- single Ru adatom on the Ta(110) surface whose outermost layer is one-quarter Zn: r2SCAN+rVV10 (remark: the added element's arrangement is assumed) nearest-neighbor Ta distance at the saddle point of the minimum-barrier hop 2.31 Å, adatom z coordinate at the saddle point of the easiest hop, with the clean surface's topmost atom at z = 0 1.60 Å, QTAIM (Bader) charge at the saddle point of the lowest-barrier hop -0.81 e, adatom spin moment magnitude (Hirshfeld) at the lowest-barrier hopping saddle point 0.00 μ_B